Crystal; Space group; Case; Theory; Remark; Computed energy gap [eV]
C10H10F2CdN6O2; P-1, triclinic; -; GW (G₀W₀@r²SCAN); -; 5.47
Pd2Cu13; P-1, triclinic; under biaxial strain of +3% in the (001) plane, other dimensions fixed; HISS; -; 0.00
VNbMoMn; P42/mmc, tetragonal; same cell size and shape as VWMoMn; r2SCAN; doubtful; 0.00
vacancy-ordered double perovskite Rb2PtCl6; -; -; HSE06; -; 3.28
FePt6Hg; P4/mmm, tetragonal; -; vdW-DF-C09; -; 0.00
SnGeSeTe; Pm; -; rev-vdW-DF2; -; 0.26
LaGaSe2; Cm, monoclinic; -; HSE06; -; 0.82
SrVF6; R-3m, rhombohedral; (10-11)-layered antiferromagnetic order; B3LYP; -; 3.40